When the TiN/o-Hf$_{0.5}$Zr$_{0.5}$O$_{2}$/TiN stack in short circuit ((001)-oriented Pca2_1 film, Ti-terminated (111) electrodes) (8 cation planes thick, ordered alloy, at +1% biaxial strain, rock-salt TiN strained to fit the film, abrupt single-domain model, polarization counted from cubic fluorite) is calculated with PBEsol on r2SCAN+rVV10 geometries (remark: not checked against measurements), the E$_{z}$ in the film (+z along the out-of-plane polarization) is -0.3 MV/cm. When the removal of one surface atom as LaF3(g) on rearranged fluorinated (0001) surface of hexagonal La$_{2}$O$_{3}$, with F, after uptake of 6.7 HF per nm² (1.20 nm² cell) is calculated with rev-vdW-DF2//r2SCAN+rVV10 (remark: not checked against measurements; a rebuilt layer, which a real surface needn't reach; an upper bound), the lowest-energy removal cost among the sites examined, any ligands taken off the surface is 4.80 eV. We ran HSE06 on r2SCAN geometries on a Zn atom (bonded to 5 O; 3.33 Å from the defect) at interstitial H (charge -1; as H on metal; nearest metals Zn at 1.6 Å, Zn at 1.7 Å, In at 2.9 Å, In at 2.9 Å and Zn at 3.0 Å) in In-Ga-Zn oxide (amorphous, 1:1:4 metal atomic ratio) (remark: such values missed their lab check; a learned potential made the glass; usually not the lowest form at this charge) and found that its electric quadrupole interaction constant C_Q(⁶⁷Zn) is -8.8 MHz. We ran DFT (PBEsol) on the band of the bend of OH bonded to Si (mixed with the Si-O stretch of OH bonded to Si; the lower in wavenumber of 2 such; 2 modes per cell) at the reacting site after the step O-H* + SiMe3Cl → O-SiMe3* + HCl on amorphous SiO$_{2}$ surface with 4.1 OH groups per nm² (1.5 nm² cell) (remark: not checked against measurements; one small patch, and a learned potential made the glass; the product may have lower forms) and found that its integrated IR absorption intensity per cell, polarised along the surface normal is 77 km/mol. When the band of the Al-C stretch of CH3 bonded to Al (mixed with the skeletal bend at Al bonded to C and three O; rock of CH3 bonded to Al; one mode per cell) at the reacting site before the step O-AlMe(OiPr)* + H2O → O-Al(OH)(OiPr)* + CH4 (earlier: AlMe2(OiPr) monomer binds at O-H and loses Me as CH4) on amorphous InGaZnO4 with 6.9 OH per nm² (1.2 nm² cell) is calculated with DFT (PBEsol) (remark: such values missed their lab check in r2SCAN+rVV10; one small patch, and a learned potential made the glass), the harmonic frequency ω is 661 cm⁻¹. We ran PBEsol at r2SCAN's lattice on a boron interstitial (B$_{\mathrm{i}}$) in c-BN (charge 0, C2v symmetry, local vibrational mode: the 2nd highest of 3, mostly of atoms other than the defect's B) (remark: may lie within the host's longitudinal optical band) and found that its harmonic frequency ω is 1358 cm⁻¹. We ran RPBE on r2SCAN geometries on vacancy-mediated migration of silicon in NiAl (space group No. 221) (starting from Si on Ni's site and a vacancy of Ni, whose lowest pair has Si moved to Al's site) (remark: not checked against measurements; an upper bound; activation energies built on it missed their lab check) and found that its activation energy for migration in three dimensions is 1.83 eV and its energy of the highest solute–vacancy exchange transition state above the lowest-energy solute–vacancy pair is 0.92 eV. When an H atom (neighbours Ga at 1.62 Å (which has 3 O), Zn at 1.72 Å (3 O); nearest O at 2.64 and 2.65 Å) at an O vacancy holding two H (charge +2; as one H on metal and a hydroxyl; the missing O was bonded to 1 Ga and 3 Zn; nearest metals Ga at 1.6 Å, Zn at 2.1 Å, Zn at 2.1 Å, Zn at 2.6 Å and In at 3.4 Å) in In-Ga-Zn oxide (amorphous, 1:3:6 metal atomic ratio) is calculated with HSE06 on r2SCAN geometries (remark: such values missed their lab check, which had only other elements; a learned potential made the glass), the ²H quadrupole coupling constant C_Q is 0.073 MHz and the EFG tensor asymmetry is 0.38.